{"compound": "Ti2Rh", "space_group": "I4/mmm", "method": "HSEsol", "electronic density of states near the Fermi level (within about 0.4 eV) [states/eV per atom]": 0.343}
{"compound": "MgAg6Al", "space_group": "P4/mmm", "system": "neutral Al vacancy, 32-atom cell", "method": "hybrid DFT (HSE06)", "electronic density of states near the Fermi level (within about 0.4 eV) [states/eV per atom]": 0.251}